Calculated properties

We ran HSE06 on hexagonal YRh (P63/mmc, #194) (remark: without LO-TO splitting) and found that its highest-frequency Γ mode without LO–TO splitting is 193 1/cm.

We ran N12 on WC-type molybdenum mononitride (remark: without LO-TO splitting) and found that its highest-frequency Γ mode without LO–TO splitting is 509 1/cm.